First-principles data

[r2SCAN] TaCuNa2S4 [I-42m, #121]: wavenumber of the lowest-lying optical phonon at the Brillouin zone centre (negative if imaginary) = 67.83 1/cm
[rVV10] HBr phase III [Cmc21]: wavenumber of the lowest-lying optical phonon at the Brillouin zone centre (negative if imaginary) = 45.17 1/cm